[r2SCAN+U] MoLaCa2O6 in P-1, triclinic: mean Bader charge on calcium atoms = 1.57 e, mean Bader charge on lanthanum atoms = 2.16 e, mean Bader charge on molybdenum atoms = 2.65 e, mean Bader charge on oxygen atoms = -1.33 e
[r2SCAN+U] URb2I2Br4 in C2/m, monoclinic: mean Bader charge on rubidium atoms = 0.88 e, mean Bader charge on uranium atoms = 2.18 e, mean Bader charge on iodine atoms = -0.64 e, mean Bader charge on bromine atoms = -0.66 e
[r2SCAN+rVV10] RhBa4O in P2/m, monoclinic: mean Bader charge on barium atoms = 0.81 e, mean Bader charge on rhodium atoms = -1.79 e, mean Bader charge on oxygen atoms = -1.47 e
[r2SCAN+rVV10] C4H12F10N2Th2 in P21/c: mean Bader charge on nitrogen atoms = -1.13 e, mean Bader charge on hydrogen atoms = 0.25 e, mean Bader charge on thorium atoms = 3.06 e, mean Bader charge on carbon atoms = 0.27 e, mean Bader charge on fluorine atoms = -0.79 e
[r2SCAN] Pt4Cu3Ga in P4/mmm: mean Bader charge on platinum atoms = -0.53 e, mean Bader charge on copper atoms = 0.39 e, mean Bader charge on gallium atoms = 0.94 e
[r2SCAN] AlCu4Si in Cmcm, orthorhombic: mean Bader charge on copper atoms = -0.40 e, mean Bader charge on aluminum atoms = 1.53 e, mean Bader charge on silicon atoms = 0.07 e
[r2SCAN] Sc6GeS4 in Cmcm, orthorhombic: mean Bader charge on scandium atoms = 1.48 e, mean Bader charge on germanium atoms = -2.20 e, mean Bader charge on sulfur atoms = -1.66 e
[r2SCAN] SrNaAsO4 in Pnma, orthorhombic: mean Bader charge on sodium atoms = 0.89 e, mean Bader charge on strontium atoms = 1.67 e, mean Bader charge on arsenic atoms = 2.77 e, mean Bader charge on oxygen atoms = -1.33 e
[r2SCAN+rVV10] Rb3HClF in P21/m: mean Bader charge on rubidium atoms = 0.84 e, mean Bader charge on hydrogen atoms = -0.78 e, mean Bader charge on chlorine atoms = -0.85 e, mean Bader charge on fluorine atoms = -0.88 e
[r2SCAN] InRh5Sc2 in Pbam, orthorhombic: mean Bader charge on scandium atoms = 1.59 e, mean Bader charge on rhodium atoms = -0.71 e, mean Bader charge on indium atoms = 0.39 e
[r2SCAN] Zn2Pt3Zr in P-3m1, trigonal: mean Bader charge on zirconium atoms = 1.89 e, mean Bader charge on platinum atoms = -1.01 e, mean Bader charge on zinc atoms = 0.57 e
[r2SCAN] ZnPt4MgSc2 in R-3m, rhombohedral: mean Bader charge on scandium atoms = 1.70 e, mean Bader charge on magnesium atoms = 1.62 e, mean Bader charge on platinum atoms = -1.38 e, mean Bader charge on zinc atoms = 0.52 e